Within HSE, the (010) In4NP2As surface (Cm) (t_film = 8.0 Å) (remark: doubtful: it includes the strain energy of another functional's geometry) is found to have a surface energy γ of 0.52 J/m².
PdPtCo3 (R3m) was studied in SevenNet-0 (machine-learned potential), where its atomic volume equals 13.1 A^3/atom.
yttrium tribromide (R-3) was studied in PET-MAD-S 1.6+D3(BJ) (machine-learned potential), where its atomic volume equals 34.6 A^3/atom.
Within GGA-PBEsol, VMo4Si10 (I4/mmm) is found to have a formation energy of -0.59 eV atom⁻¹.
Within WC, Y2Se3 (R-3c) is found to have a calculated bandgap energy of 1.89 eV.
In3Ag (P-6m2) was studied in r²SCAN, where its average DOS within approximately ±0.2 eV of the Fermi level equals 0.421 states/eV per atom and its average Fermi velocity equals 10.84 10⁵ m/s.
tungstic oxide (Pm-3m) was studied in PBE0, where its calculated maximum gap around the Fermi energy equals 2.410 eV and its calculated HOMO-LUMO energy gap ΔEHL equals 2.410 eV. Experimentally, WO3 (γ, monoclinic I) has a band gap of 2.6 eV (298 K).
Within LDA, a slab model of the (110) surface of RuTaZr (≈11-Å-thick layer) is found to have a workfunction of 3.79 eV.